Calculated properties

[PBE] rhombohedral Al4As3GaSb2 (space group R3m): E_f = -0.31 eV atom⁻¹